Simulation summary

compound	space group	case	method	remark	result
MoAs2	C2/m	-0.8% biaxial strain in the (001) plane	DFT-PBEsol	-	density of states within about 0.2 eV of the Fermi level 0.330 states/eV per atom; energy relative to the unstrained cell 2.018 meV/atom; mean in-plane stress, positive in tension -2.537 GPa
AuSn	P6/mmm	-	vdW-DF2	-	density of states within about 0.2 eV of the Fermi level 0.565 states/eV per atom
VMo	Cmmm	-	WC	-	density of states within about 0.2 eV of the Fermi level 0.851 states/eV per atom; mean Fermi velocity 5.303 10⁵ m/s
NbPt2	Immm	+2% uniaxial strain along [010]	optB86b-vdW	-	density of states within about 0.2 eV of the Fermi level 0.554 states/eV per atom; mean Fermi velocity 6.196 10⁵ m/s; energy relative to the unstrained cell 4.253 meV/atom; uniaxial stress, positive in tension 4.411 GPa
Lu3Ag2Al	P-3m1	-	DFT (LDA)	-	density of states within about 0.2 eV of the Fermi level 0.672 states/eV per atom
Co2HfGa	P4/mmm	-3% biaxial strain in the (001) plane	DFT-PBEsol	-	density of states within about 0.2 eV of the Fermi level 0.499 states/eV per atom; mean Fermi velocity 3.728 10⁵ m/s; energy relative to the unstrained cell 14.90 meV/atom; mean in-plane stress, positive in tension -7.162 GPa
TiMnPb	P6_3/mmc	-	r2SCAN+rVV10	doubtful	density of states within about 0.2 eV of the Fermi level 0.540 states/eV per atom; spin polarisation near the Fermi level -21.74 %; largest spin moment on one atom 3.844 μB
Zr3CN2	P-62m	-	TM	-	density of states within about 0.2 eV of the Fermi level 0.654 states/eV per atom
TiNb2Ru5Al2	P4/mmm	-	r2SCAN+SOC	-	density of states within about 0.2 eV of the Fermi level 0.376 states/eV per atom
Ni5GeGa	P4/mmm	-	DFT-r2SCAN	-	density of states within about 0.2 eV of the Fermi level 0.902 states/eV per atom
TiO	P-6m2	-	DFT-r2SCAN	-	density of states within about 0.2 eV of the Fermi level 0.029 states/eV per atom
Pb4GeSn3	Amm2	-	DFT-r2SCAN	-	density of states within about 0.2 eV of the Fermi level 0.168 states/eV per atom
BaIr2O6	P-31m	-	DFT (LDA)	-	density of states within about 0.2 eV of the Fermi level 0.666 states/eV per atom
Y3PdAg2	P4/mmm	on the lattice of Y3PdZn2	DFT-PBEsol	-	density of states within about 0.2 eV of the Fermi level 0.736 states/eV per atom
HfRu2Cd	P4/mmm	-	rSCAN	-	density of states within about 0.2 eV of the Fermi level 0.741 states/eV per atom; mean Fermi velocity 3.831 10⁵ m/s; spin polarisation near the Fermi level -30.69 %; largest spin moment on one atom 0.434 μB
LaRhAs	I4_1md	-1.5% biaxial strain in the (001) plane	DFT-r2SCAN	-	density of states within about 0.2 eV of the Fermi level 0.504 states/eV per atom; energy relative to the unstrained cell 3.500 meV/atom; mean in-plane stress, positive in tension -1.652 GPa